fcc Cu Σ27 (1 -4 1)/(-11 -4 5) asymmetric grain boundary (θ = 35.4°) with interstitial O, site ranked 83 of 91 from the most stable by a learned potential, 1.23 solute atoms per nm² by RPBE (remark: not checked against measurements) -> E_seg relative to the most stable site in bulk Cu (negative if bound) -0.21 eV